{"formula": "La4PoTe3", "sg": "Pm-3m", "xc": "rev-vdW-DF2", "density of states N(E) averaged over approximately EF ± 0.4 eV [states/eV per atom]": 0.569, "Γ-point frequency of the computational cell's topmost phonon branch [cm⁻¹]": 144.1, "ΔE_mix vs. Fm3̄m LaPo and Fm3̄m LaTe [meV atom⁻¹]": 6.149}
{"formula": "Sc₁₀Ge₄N₃", "sg": "I4/mmm", "case": "neutral V_Ge defect (12-fold site), 34-atom cell", "xc": "HSE06", "density of states N(E) averaged over approximately EF ± 0.4 eV [states/eV per atom]": 0.547}
{"formula": "Sc₂SbBi", "sg": "Pbcm", "xc": "r²SCAN+SOC", "density of states N(E) averaged over approximately EF ± 0.4 eV [states/eV per atom]": 0.260}
{"formula": "TiSnPt₂Se₈", "sg": "C2/m", "case": "neutral Snᵢ defect, 24-atom cell", "xc": "LDA", "density of states N(E) averaged over approximately EF ± 0.4 eV [states/eV per atom]": 0.292}
{"formula": "BaPt₃", "sg": "R3̄m", "xc": "GGA-PBEsol", "density of states N(E) averaged over approximately EF ± 0.4 eV [states/eV per atom]": 0.485}
{"formula": "L12 FePd3", "sg": "Pm-3m", "case": "Ni substituting for Fe, 25% Ni", "xc": "LDA (VWN)", "density of states N(E) averaged over approximately EF ± 0.4 eV [states/eV per atom]": 1.187, "spin polarisation of the electronic states near the Fermi level [%]": -33.68, "net spin magnetization integrated over the cell [μB]": 13.38, "maximum spin magnetic moment on a single atom [μB]": 3.205}
{"formula": "Sc₆Sb₅Se", "sg": "C2/m", "case": "neutral Oᵢ defect, 36-atom cell", "xc": "BLYP", "density of states N(E) averaged over approximately EF ± 0.4 eV [states/eV per atom]": 0.239}
{"formula": "Ti₂V₂AlN₃", "sg": "P6₃/mmc", "case": "S_N defect (next to 6 Ti), 5.56% S", "xc": "BLYP", "density of states N(E) averaged over approximately EF ± 0.4 eV [states/eV per atom]": 0.561}
{"formula": "ZrPt4Hg3Au", "sg": "Fmm2", "xc": "r²SCAN-L", "density of states N(E) averaged over approximately EF ± 0.4 eV [states/eV per atom]": 0.544}
{"formula": "A15 Cr3Rh", "sg": "Pm-3n", "xc": "r²SCAN", "remark": "doubtful: the cells may be in different spin or electronic states, so their differences needn't come from the stated change", "density of states N(E) averaged over approximately EF ± 0.4 eV [states/eV per atom]": 1.377}
{"formula": "Sr₂AgGeSi₂", "sg": "Fmmm", "xc": "LDA", "density of states N(E) averaged over approximately EF ± 0.4 eV [states/eV per atom]": 0.254}
{"formula": "Y3PtIn5", "sg": "P31m", "case": "Ge substituting for In (9-fold site), 1 in 15", "xc": "r²SCAN+rVV10", "density of states N(E) averaged over approximately EF ± 0.4 eV [states/eV per atom]": 0.302}
{"formula": "NiAs-type scandium monotelluride", "case": "W_Sc defect, 12.5% W", "xc": "GGA-PBEsol", "density of states N(E) averaged over approximately EF ± 0.4 eV [states/eV per atom]": 0.673}
{"formula": "ZrMnGa₅", "sg": "P4/mmm", "xc": "GGA-PBEsol", "density of states N(E) averaged over approximately EF ± 0.4 eV [states/eV per atom]": 0.529, "spin polarisation of the electronic states near the Fermi level [%]": -29.58, "maximum spin magnetic moment on a single atom [μB]": 1.071}
{"formula": "CaCr₂B₆", "sg": "Immm", "case": "Mo_Cr defect, 1 in 6", "xc": "WC", "density of states N(E) averaged over approximately EF ± 0.4 eV [states/eV per atom]": 0.416}
{"formula": "Ta₃AlC₂ MAX phase", "case": "Pt_Al defect, 1 in 8", "xc": "BEEF-vdW", "density of states N(E) averaged over approximately EF ± 0.4 eV [states/eV per atom]": 0.341}
{"formula": "ZrNi₂P₂", "sg": "I4/mmm", "xc": "r²SCAN", "density of states N(E) averaged over approximately EF ± 0.4 eV [states/eV per atom]": 0.354}
{"formula": "Ti₂MnTe₆", "sg": "P3̄m1", "xc": "r²SCAN+rVV10", "density of states N(E) averaged over approximately EF ± 0.4 eV [states/eV per atom]": 0.452, "spin polarisation of the electronic states near the Fermi level [%]": 29.43, "maximum spin magnetic moment on a single atom [μB]": 3.603}
{"formula": "LaPt₄Pd", "sg": "P6̄m2", "xc": "r²SCAN+SOC", "density of states N(E) averaged over approximately EF ± 0.4 eV [states/eV per atom]": 0.641}
{"formula": "Fe₂IrZn", "sg": "Cmmm", "xc": "BEEF-vdW", "density of states N(E) averaged over approximately EF ± 0.4 eV [states/eV per atom]": 0.839, "spin polarisation of the electronic states near the Fermi level [%]": -24.01, "maximum spin magnetic moment on a single atom [μB]": 2.437}
{"formula": "CrNi₇", "sg": "P4/mmm", "case": "neutral V_Ni defect (site 2 of 3), 32-atom cell", "xc": "r²SCAN", "density of states N(E) averaged over approximately EF ± 0.4 eV [states/eV per atom]": 1.282, "spin polarisation of the electronic states near the Fermi level [%]": -18.91, "net spin magnetization integrated over the cell [μB]": 26.46, "maximum spin magnetic moment on a single atom [μB]": 2.692}
{"formula": "Pd₃Au", "sg": "I4/mmm", "case": "neutral Au_Pd defect (site 1 of 2), 32-atom cell", "xc": "r²SCAN", "density of states N(E) averaged over approximately EF ± 0.4 eV [states/eV per atom]": 1.313}
{"formula": "Ge6Si3C", "sg": "Cm", "case": "Sn substituting for Ge (site 3 of 6), 1 in 18", "xc": "optB88-vdW", "density of states N(E) averaged over approximately EF ± 0.4 eV [states/eV per atom]": 0.064}
{"formula": "Ni₈InSn₂", "sg": "Immm", "xc": "r²SCAN-L", "density of states N(E) averaged over approximately EF ± 0.4 eV [states/eV per atom]": 0.921}